Computed values

Calculations on loss of one F atom from adsorbed SiF₄ to the surface, forming SiF₃* and F*, on Si-terminated Mo₅Si₃(110) with optB88-vdW//rev-vdW-DF2 (remark: the same calculation in rev-vdW-DF2 missed its lab check) yield a forward activation barrier from the adsorbed reactant of 0.84 eV and an E_a,app (from the gas-phase reactant) of 0.54 eV.

Calculations on a single Se atom on free-standing graphene with a divacancy whose 4 edge carbons are substituted by O with HSE06-D3(BJ) on r2SCAN+rVV10 geometries (remark: barely checked against measurements) yield a binding energy at the most stable site (relative to the free atom, positive if bound) of 1.29 eV.

Calculations on AlMe2(OiPr) adsorbed on bare GaN(10-10) (coverage 1.01 per nm², intact) with r2SCAN+rVV10 (remark: at best metastable, as a reacted form is lower in r2SCAN+rVV10) yield a net charge of the adsorbed species by Bader partitioning of 0.07 e and a vacuum energy level shift on adsorption of -0.08 eV.

Calculations on the bond scission of adsorbed CH₃C(CH₃)OH that gives CH₃C(CH₂)OH* and H* on tungsten (110) with harmonic transition-state theory on r2SCAN+rVV10//rev-vdW-DF2 (remark: the same calculation in rev-vdW-DF2 missed its lab check on barriers) yield a log10(k_f/s⁻¹) at 200 °C of 10.5, a log10(k_f/s⁻¹) at 300 °C of 10.9, a log10(k_f/s⁻¹) at 400 °C of 11.3 and a log10 of the backward rate constant in site⁻¹ s⁻¹ at 300 °C and unit coverages of 0.1.

Calculations on a C atom (bonded to 3 H and O) of intact adsorbed MeOH on amorphous Si₃N₄ terminated with 4.3 F and 4.3 NH per nm² (coverage 0.86 per nm²) with PBEsol ΔSCF on r2SCAN+rVV10 geometries (remark: its lab check passed, but had no case like this; one small patch, and a learned potential made the glass; the surface is metastable, as it has a lower form) yield a C 1s core-level binding energy (CLBE, from the surface's pre-adsorption vacuum level, aligned to one measured peak) of 292.07 eV.

Calculations on interstitial H near the interface of SiO2 on relaxed Si0.25Ge0.75(001) (1.2 Å into the amorphous SiO2 from interface 2, bonded to 1 Ge at charge +1, bonded to 1 Si at charge -1) with TASK (remark: one site in one model; one charge is only metastable; its rebonding leaves an atom further out short of a bond; the same calculation in HSE06 missed its lab check) yield a +1/0 CTL relative to the Si₀.₂₅Ge₀.₇₅ VBM of -0.02 eV.

With r2SCAN meta-GGA, we obtain for cleavage through a sheet of Mo on Co sites in the (111) plane of cubic CoSi₂ (cobalt silicide) (space group Fm-3m, No. 225) (fluorite-type structure, 2.05 Mo per nm² or 1 per 4 primitive cells of the plane, neutral cell, cut between atomic planes 1.53 Å apart, with Si outermost on both sides, with Mo on the relaxed surface after cleaving) a work function Φ (of the face with Mo) of 4.91 eV.

With HSE06 hybrid DFT, we obtain for a Sr-on-Zr substitution (Sr(Zr)) in monoclinic ZrO₂ (space group P2₁/c, No. 14) (charge -1, spin 1/2, about C1 symmetry, nucleus: Zr with 7 O at 2.03 to 2.32 Å, 3.92 Å from the atom with the most spin) (remark: this charge is never the stable one; the isotropic part is numerically unsure by about 3 MHz; the isotropic part lacks core polarization) a ⁹¹Zr hyperfine interaction tensor eigenvalue closest to zero of -4.13 MHz, an A(⁹¹Zr) principal value (middle in magnitude) of -4.25 MHz and a zirconium-91 principal hyperfine coupling (largest in magnitude) of -15.5 MHz.

With LAK on r2SCAN geometries, we obtain for CdTe:In (F-43m, N_In = 4.5×10²⁰ cm⁻³, 3.12% of Cd sites) (periodic array of neutral dopants, at the undoped r2SCAN+rVV10 lattice, no spin-orbit coupling) (remark: not checked against measurements; its carriers are neither clearly free nor bound) a ΔE_V on doping (host-core aligned) of -0.015 eV, a fraction of spectral weight preserved at the valence band edge of 100 %, an In character at the top of the valence band of 0.2 % and an energy of the minority-spin valence band edge relative to the majority-spin edge of 0.009 eV.

Calculations on the reaction O-WF5* + iPrOH → O-WF4(OiPr)* + HF (co-reactant's ligand exchange; following O-H* + WF6 → O-WF5* + HF; the grafted W is bonded to one O of the surface) on OH-terminated α-cristobalite SiO₂(101) with 4.9 OH nm⁻² as single silanols (1.63 nm² cell) with r2SCAN+rVV10 yield a TS bond length of the new H-F bond of 1.04 Å, a TS bond length of the new W-O bond of 1.97 Å, a TS bond length of the scissile O-H bond of 1.34 Å, a TS bond length of the scissile W-F bond of 2.26 Å and a transition-state ν_imag (lower bound) of 283 cm^-1.

Calculations on the ligand transfer F* + HBr → Br* + HF, which hands Br to a top Hf atom (originally bonded to 5 F and 3 O) on HfO₂(-111) (monoclinic, fluorinated surface, 18.3 F/nm²) (1.31 nm² cell) with r2SCAN+rVV10 (remark: this method missed its lab check on barriers; a higher saddle may lie on the way; a lower path may exist; a surface atom is also pulled from its site; other bonds change too; the saddle covers only part of the step; the starting site has a lower form; the surface is metastable, as it has a lower form) yield a backward barrier from the adsorbed product state of 0.60 eV.

With r2SCAN meta-GGA, we obtain for a Ga atom (bonded to 4 O; 3.63 Å from the defect) at an O vacancy with one H 2.3 Å away (charge -1; as H on metal; the missing O was bonded to 1 In, 1 Ga and 1 Zn; the metals nearest to the vacant site are Ga at 1.6 Å, In at 1.8 Å, Zn at 2.6 Å, Zn at 2.9 Å and Ga at 3.4 Å) in a-InGaZnO (In:Ga:Zn = 2:1:1) (remark: not checked against measurements; a learned potential made the glass; metals trap two of the electrons, and in HSE06 such forms are almost never as stable as charge +1; without the cell's charged background, about 0.2 eV higher per unit of positive charge; with the core hole its sign may differ) a ΔE_B(Ga 1s, initial state) with respect to the pristine-film Ga average of -0.30 eV and an initial-state ΔBE(Ga 1s) vs. the same atom without the defect of -0.06 eV.

With DFT (PBEsol), we obtain for the band of the rock of GeH3 bonded to Si (mixed with the rock of GeH3 bonded to Ge; motion of the slab's own bonds; 2 modes per cell) at the reacting site after the step Ge2H6(g) → GeH3* + GeH3* (at the two atoms of one dimer (bare Si and bare Ge)) on otherwise H-passivated Si(001)-(2×1) surface (2.4 nm² cell) (remark: not checked against measurements; the product may have lower forms) an IR intensity per cell with the field normal to the surface of 0.6 km/mol.

With r2SCAN ΔSCF, we obtain for a Zn atom (with a share of the trapped electrons; neighbours O at 1.99, 2.03 and 2.07 Å; nearest metal Ga at 2.49 Å; 1.48 Å from the defect) at an O vacancy with one H 3.6 Å away (charge -1; as H on metal; the missing O was bonded to 3 In and 1 Ga; the metals nearest to the vacant site are Zn at 1.5 Å, Ga at 1.6 Å, In at 2.5 Å, Zn at 2.8 Å and Zn at 3.5 Å) in a-InGaZnO (In:Ga:Zn = 3:1:2) (remark: not checked against measurements; a learned potential made the glass; it may ionize in a larger cell; metals trap two of the electrons, and in HSE06 such forms are almost never as stable as charge +1; without the cell's charged background, about 0.2 eV higher per unit of positive charge) an E_B(Zn 2p) − ⟨E_B(Zn 2p, defect-free film)⟩ of -0.05 eV.

Calculations on an ordered monolayer of the carboxylic acid C11H5F17O2 (R-COOH → RCOO* + ½ H2, R = 1H,1H,2H,2H-perfluorodecyl) on bare NiAl(110) surface (3.46 molecules per nm², 2 per cell) with optB88-vdW on rev-vdW-DF2 geometries (remark: this kind of calculation missed its lab check; such changes were mostly too negative; noisy by about 0.05 eV) yield an overlayer-induced change in work function ΔW of 0.11 eV.

With r2SCAN+rVV10, we obtain for a shorted TiC/PbZr₀.₅Ti₀.₅O₃/TiC ferroelectric capacitor (tetragonal P4mm film, all layers (001)-oriented) (17 cation planes thick, ending in PbO, ordered alloy, rock-salt TiC strained to fit the film, abrupt single-domain model, planes counted from the interface that the polarization points away from) (remark: not checked against measurements; the electrode is strained by up to 7.7%) an out-of-plane polar cation–anion displacement in cation layer 7 of 0.41 Å, an out-of-plane polar cation–anion displacement in cation layer 8 of 0.31 Å, an out-of-plane polar cation–anion displacement in cation layer 9 of 0.41 Å, an out-of-plane polar cation–anion displacement in cation layer 10 of 0.31 Å, an out-of-plane polar cation–anion displacement in cation layer 11 of 0.41 Å and an out-of-plane polar cation–anion displacement in cation layer 12 of 0.31 Å.